DFT results

[r2SCAN meta-GGA] Pd2AuSi4 (space group R-3m): (ρλ)_max (worst transport axis) = 17.2 ×10⁻¹⁶ Ω m²